DFT results

Task: estimate the r²SCAN+rVV10 result for Li$_{20}$Nb$_{20}$O$_{60}$ glass (remark: a learned potential made the glass).
Answer: Cahill-Pohl minimum thermal conductivity at 300 K 0.93 W/(m K), Cahill-Pohl minimum thermal conductivity at high temperature 1.0 W/(m K), longitudinal speed of sound 4.79 km/s and transverse speed of sound 2.66 km/s

Q: What does r²SCAN+rVV10 give for In$_2$O$_3$-SnO$_2$-SiO$_2$-WO$_3$ glass (molar ratio 46:33.6:11.7:8.8) (remark: a learned potential made the glass)?
A: The Cahill-Pohl minimum thermal conductivity at 300 K is 0.87 W/(m K), the Cahill-Pohl minimum thermal conductivity at high temperature is 0.97 W/(m K), the longitudinal speed of sound is 4.82 km/s and the transverse speed of sound is 2.45 km/s.

Q: What does r²SCAN+rVV10 give for HfO$_2$-Lu$_2$O$_3$-ZrO$_2$ glass (molar ratio 78.4:13.6:8) (remark: a learned potential made the glass)?
A: The Cahill-Pohl minimum thermal conductivity at 300 K is 0.86 W/(m K), the Cahill-Pohl minimum thermal conductivity at high temperature is 0.94 W/(m K), the longitudinal speed of sound is 4.55 km/s and the transverse speed of sound is 2.38 km/s.

Task: estimate the r²SCAN+rVV10 result for amorphous ZrO2 (remark: a learned potential made the glass).
Answer: Cahill-Pohl minimum thermal conductivity at 300 K 1.1 W/(m K), Cahill-Pohl minimum thermal conductivity at high temperature 1.3 W/(m K), longitudinal speed of sound 5.99 km/s and transverse speed of sound 3.07 km/s

Task: estimate the r²SCAN+rVV10 result for Sb$_{59}$Se$_{35}$Sn$_6$ glass (remark: a learned potential made the glass; its conductivities tend to be high).
Answer: Cahill-Pohl minimum thermal conductivity at 300 K 0.28 W/(m K), Cahill-Pohl minimum thermal conductivity at high temperature 0.29 W/(m K), longitudinal speed of sound 2.43 km/s and transverse speed of sound 1.33 km/s

Q: What does r²SCAN+rVV10 give for amorphous Si52La35Al13 oxynitride with 37% N (remark: a learned potential made the glass)?
A: The Cahill-Pohl minimum thermal conductivity at 300 K is 0.98 W/(m K), the Cahill-Pohl minimum thermal conductivity at high temperature is 1.1 W/(m K), the longitudinal speed of sound is 5.59 km/s and the transverse speed of sound is 3.01 km/s.

Q: What does r²SCAN+rVV10 give for HfO$_2$-Al$_2$O$_3$-SiO$_2$ glass (molar ratio 47:20.5:32.5) (remark: a learned potential made the glass)?
A: The Cahill-Pohl minimum thermal conductivity at 300 K is 1.0 W/(m K), the Cahill-Pohl minimum thermal conductivity at high temperature is 1.2 W/(m K), the longitudinal speed of sound is 5.46 km/s and the transverse speed of sound is 2.95 km/s.

Task: estimate the r²SCAN+rVV10 result for Si$_{0.91}$Sr$_{0.09}$O$_{0.47}$N$_{0.96}$ glass (remark: a learned potential made the glass).
Answer: Cahill-Pohl minimum thermal conductivity at 300 K 1.4 W/(m K), Cahill-Pohl minimum thermal conductivity at high temperature 1.8 W/(m K), longitudinal speed of sound 8.01 km/s and transverse speed of sound 4.59 km/s